formula, system, method, remark, shortest distance from the molecule's F to the surface's Hf [Å], shortest distance from the molecule's Mo to the surface's O [Å], elongation of the molecule's most stretched Mo-F bond on adsorption [%], net Bader charge of the adsorbed molecule [e]
surface-hydroxylated (-111)-oriented monoclinic HfO2 carrying 2.3 terminally bound and 2.3 bridged OH per nm², "MoF6 adsorbed, surface cell area 1.31 nm²", r²SCAN+rVV10, includes a rearrangement of the surface; the adsorbed molecule has a nearly broken bond; the reference surface relaxed to a lower form, 2.08, 1.95, 20, -0.60